Formula; System; Functional; Remark; Trace of the relaxation volume tensor for q = -2, E_F at the VBM [Å^3]; Relaxation volume for q = -2, E_F at the CBM [Å^3]; Sensitivity of the defect formation energy to biaxial tensile strain in the (001) plane, charge state -2, electron chemical potential at the VBM [meV/%]; Linear coefficient of E_f(ε) for uniaxial stress in the [100] direction, ε > 0 in tension, charge state -2, ε_F at the VBM [meV/%]
sinoite (Si2N2O); O-on-N antisite paired with an O-on-N antisite, lowest-energy configuration for each charge state; DD-r²SCAN; not checked against measurements; 10.5; -9.8; -102; -7